Simulation summary

Q: What does LAK on r²SCAN geometries give for an O atom (bonded to 2 In and 2 Ga at 1.89 to 2.63 Å) in reduced-density amorphous InGaZnO₄ (ρ = 5.24 g cm⁻³) (quenched structure 4, no defects) (remark: such values missed their lab check; a learned potential made the glass)?
A: The oxygen-17 quadrupolar coupling C_Q is 2.35 MHz.